Simulation summary

a 4-atom Fe cluster adsorbed on Si(111) whose top Si atoms each carry one CH₃ (most favorable lying-down configuration) was studied in r2SCAN+rVV10 (remark: may include a change of the surface itself; an atom lies within the surface; the lowest form lies wholly beneath the top layer; the flat form isn't level), where its minimum Fe-Fe interatomic distance in the cluster equals 2.56 Å, its minimum distance to surface Si atoms equals 2.32 Å, its Hirshfeld net spin population N↑ − N↓ of the cluster equals 0.0 μB and its binding energy of the cluster to the surface, relative to the free cluster in the same frozen geometry (positive if bound) equals 9.26 eV.
Within r2SCAN+rVV10, Fe_2 cluster adsorbed on Ta(110) (most favorable lying-down configuration) is found to have a minimum Fe-Fe interatomic distance in the cluster of 2.57 Å, a minimum distance to surface Ta atoms of 2.45 Å, a net atomic charge summed over the cluster, Bader method of -0.66 e, a Hirshfeld net spin population N↑ − N↓ of the cluster of 5.6 μB and a binding energy of the cluster to the surface, relative to the free cluster in the same frozen geometry (positive if bound) of 7.28 eV.